DFT results

## triclinic KP3I4 (P-1)
r2SCAN+rVV10 results
maximum eigenvalue of the hole effective-mass tensor: 7.06 mₑ
energy separation to the next band at the valence band maximum: 0.28 eV
smallest separation ΔE_min to the next band for near-edge hole states: 0.06 eV
energy separation between the VBM and the opposite-spin valence band edge: 0.00 eV